[r2SCAN+rVV10] Rb₂LiInI₆ [Fm3̄m]: calculated density = 4.43 g cm⁻³, decomposition energy ΔE_d (compound minus competing phases) = 55 meV/atom, cohesive energy per atom = 2.64 eV/atom
[optB86b-vdW] Bi₂GeI₂ [R3̄m]: calculated density = 6.72 g cm⁻³